First-principles data

With rev-vdW-DF2, we obtain for cubic CsN4RbV2 (F-43m, cubic) (remark: doubtful: the cell and its end members may not have kept one structure) an energy of mixing ΔE_mix (reference states: RbVN2 and CsVN2, both in space group Fd-3m) of -1.870 meV/atom.